Computed values

LC-ωPBE-D3(BJ)/SMD//B3LYP-D4 gives aqueous Si–N hydrolysis of the Si(NHSiH$_{3}$)(NH$_{2}$)$_{2}$-NH$_{2}$ cluster model of SiN_x with water as the attacking species (associative pathway in pure water, 3 extra explicit H2O) (remark: this method missed its lab check) a G(reactant complex) − G(separated reactants) at 25 °C of 6.8 kJ/mol, a G(TS1) − G(separated reactants) for Si–O formation at 25 °C of 74.9 kJ/mol, a free-energy difference at 25 °C (first intermediate, an adduct, minus separated reactants) of -12.0 kJ/mol, a Gibbs free energy of the second transition state (H transfer) relative to the separated reactants at 25 °C of 10.9 kJ/mol, a Gibbs free energy of the second intermediate (adduct) relative to the separated reactants at 25 °C of -5.0 kJ/mol and a Gibbs free energy change for forming the third intermediate (adduct) from the isolated reactants at 25 °C of -25.6 kJ/mol. ωB97M-V/C-PCM//B3LYP-D4 predicts that the ring opening of Si(OH)$_{2}$O(SiH$_{2}$O) (a cluster model for strained SiO$_{2}$) by HF in water at the Si–O bond of Si(OH)$_{2}$-O (associative pathway, 3 additional explicit waters, etchant concentration 1 mol/L) (remark: this method missed its lab check) has a G(reactant complex) − G(separated reactants) at 25 °C of 16.6 kJ/mol, a G(TS1) − G(separated reactants) for Si–F formation at 25 °C of 33.8 kJ/mol, a Gibbs free energy of the intermediate (adduct) relative to the separated reactants at 25 °C of -14.2 kJ/mol and a ΔG of the product complex vs. separated reactants (25 °C) of -102.1 kJ/mol. r2SCAN-D4/SMD//B3LYP-D4 predicts that the rupture of the Si–O bond of Si(NH$_{2}$)$_{3}$-OSiH$_{3}$ (a model cluster for silicon oxynitride) by a water molecule with the aid of H$_{3}$PO$_{4}$ in aqueous solution (associative pathway, 3 additional explicit waters, etchant concentration 1 mol/L) (remark: this method missed its lab check) has a G(reactant complex) − G(separated reactants) at 25 °C of -17.3 kJ/mol, a G(TS1) − G(separated reactants) for Si–O formation at 25 °C of 8.4 kJ/mol, a free-energy difference at 25 °C (first intermediate, an adduct, minus separated reactants) of -10.4 kJ/mol, a Gibbs free energy of the second transition state (H transfer) relative to the separated reactants at 25 °C of -16.9 kJ/mol, a Gibbs free energy of the second intermediate (adduct) relative to the separated reactants at 25 °C of -15.4 kJ/mol and a Gibbs free energy change for forming the third intermediate (adduct) from the isolated reactants at 25 °C of -69.4 kJ/mol. ωB97M-V/SMD//B3LYP-D4 predicts that the aqueous cleavage of the Si-N bond of Si(NH2)2F-NHSiH3 (a cluster model of silicon nitride) by F⁻ (2 further explicit waters, etchant at 1 mol/L, associative path) (remark: this method missed its lab check) has a G(reactant complex) − G(separated reactants) at 25 °C of 24.4 kJ/mol, a ΔG$_{TS1}$ referenced to the separate reactants (Si–O bond making and H transfer, T = 25 °C) of 71.4 kJ/mol, a free-energy difference at 25 °C (first intermediate, an adduct, minus separated reactants) of 38.0 kJ/mol, a ΔG(separated reactants → TS2) at 25 °C with 2 H transfers in TS2 of 48.6 kJ/mol, a Gibbs free energy of the second intermediate (adduct) relative to the separated reactants at 25 °C of -10.3 kJ/mol and a Gibbs free energy of TS3 (Si-F bond formation) relative to the separated reactants at 25 °C of 52.9 kJ/mol. PBE0-D3(BJ)/SMD//B3LYP-D4 predicts that aqueous hydrolysis of Si(OH)$_{3}$-OH at the Si–O linkage (associative pathway in pure water, 3 extra explicit H2O) (remark: this method missed its lab check) has a G(reactant complex) − G(separated reactants) at 25 °C of 5.6 kJ/mol, a free-energy difference at 25 °C (first intermediate, an adduct, minus separated reactants) of 60.0 kJ/mol, a Gibbs free energy of the second intermediate (adduct) relative to the separated reactants at 25 °C of 88.0 kJ/mol, a Gibbs free energy change for forming the third intermediate (adduct) from the isolated reactants at 25 °C of 61.1 kJ/mol, a Gibbs free energy of the fourth transition state (Si-O bond cleavage) relative to the separated reactants at 25 °C of 61.4 kJ/mol and a ΔG of the product complex vs. separated reactants (25 °C) of 5.9 kJ/mol. PBE0-D3(BJ)/SMD//B3LYP-D4 gives the cleavage of the Si–Si bond in the Si cluster model SiH$_{2}$(SiH$_{3}$)-SiH$_{3}$ by aqueous F⁻ (no further explicit waters, etchant at 1 mol/L) (remark: this method missed its lab check; with so few waters the separated reactants lie too high, so the etchant seems too reactive) a G(reactant complex) − G(separated reactants) at 25 °C of 16.5 kJ/mol and a ΔG of the product complex vs. separated reactants (25 °C) of 24.7 kJ/mol. r2SCAN-D4/SMD//B3LYP-D4 predicts that neutral Si–Ge bond hydrolysis in SiH$_{2}$F–GeH$_{3}$ (SiGe cluster model) in water (associative pathway in pure water, 3 extra explicit H2O) (remark: this method missed its lab check) has a G(reactant complex) − G(separated reactants) at 25 °C of 20.4 kJ/mol, a free-energy difference at 25 °C (first intermediate, an adduct, minus separated reactants) of 55.6 kJ/mol, a G$_{rel}$(TS2) at 25 °C (Si–Ge bond rupture, isolated reactants = 0) of 65.4 kJ/mol, a ΔG of the second intermediate vs. separated reactants (bond broken, new group bound to the center, 25 °C) of 45.9 kJ/mol, a Gibbs free energy of TS3 (2 H transfers) relative to the separated reactants at 25 °C of 38.7 kJ/mol and a ΔG of the product complex vs. separated reactants (25 °C) of -76.9 kJ/mol. ωB97M-V/C-PCM//B3LYP-D4 predicts that Si-Si bond cleavage in SiH(OSiH$_{3}$)$_{2}$-SiH$_{3}$ (a cluster model of the native oxide on silicon) by HF$_{2}$⁻ in aqueous solution (associative pathway, 3 additional explicit waters, etchant concentration 1 mol/L) (remark: this method missed its lab check) has a G(reactant complex) − G(separated reactants) at 25 °C of 40.8 kJ/mol, a free-energy difference at 25 °C (first intermediate, an adduct, minus separated reactants) of 28.5 kJ/mol, a ΔG of the second intermediate vs. separated reactants (bond broken, new group bound to the center, 25 °C) of 40.7 kJ/mol, a Gibbs free energy of TS3 (2 H transfers) relative to the separated reactants at 25 °C of 51.1 kJ/mol and a ΔG of the product complex vs. separated reactants (25 °C) of -119.8 kJ/mol.